Simulation summary

Formula  System  Method  Remark  Result
SiO2(101) surface (α-cristobalite) bearing 4.9 OH/nm² as single silanols  reaction O-H* + SiMe3(OMe) → O-SiMe2(OMe)* + CH4 (first ligand exchange), lateral cell area of 1.63 nm²  ωB97M-V//r2SCAN+rVV10  not checked against measurements  energy of adsorption before reaction, with negative values for bound states -0.81 eV; reaction energy with both reactants and products at infinite separation -1.87 eV; reaction energy ΔE, separated reactants → adsorbed products (before desorption) -2.06 eV; product desorption energy 0.19 eV
Si0.5Ge0.5(100)-(2×1), with one H on each dimer atom  etch step (*Ge)2(*SiH)GeF + HF(g) → (*Ge)(*SiH)GeF2 + *GeH (HF breaking the Ge-Ge back bond), 1.22 nm² cell  rev-vdW-DF2//r2SCAN+rVV10  not checked against measurements; one random arrangement of the alloy  energy of adsorption before the reaction step (negative if bound) -0.50 eV; ΔE from the separated reactants to the product 0.02 eV